Within HSE06 on r2SCAN+rVV10 geometries, monoclinic Hf₀.₇₅Zr₀.₂₅O₂, space group P21/c, with Ge substituted on 6.25% of the cation sublattice (unstressed, disorder represented by a single Hf₂₃Zr₇Ge₂O₆₄ quasirandom cell) (remark: not checked against measurements) is found to have a calculated band gap (counting any defect levels) of 5.28 eV.
zinc blende GaN with Be on 12.5% of the cation sites and Ge on 12.5% of the cation sites (stress-free, one quasi-random Ga36Be6Ge6N48 cell) was studied in LDA (remark: the same calculation in HSE06 missed its lab check), where its calculated band gap (counting any defect levels) equals 2.04 eV.
Within HSE06 on r2SCAN+rVV10 geometries, wurtzite AlN with B on 8.33% of the cation sites and Gd on 8.33% of the cation sites (stress-free, one quasi-random Al40B4Gd4N48 cell) (remark: this method missed its lab check; 4f levels left out) is found to have a calculated band gap (counting any defect levels) of 4.58 eV.
Within HSE, Sr,W-codoped polar orthorhombic HfO₂ (Pca2₁) with 3.12% Sr and 3.12% W on the cation sites (unstressed, disorder represented by a single Hf₃₀SrWO₆₄ quasirandom cell) (remark: not checked against measurements) is found to have a calculated band gap (counting any defect levels) of 4.01 eV.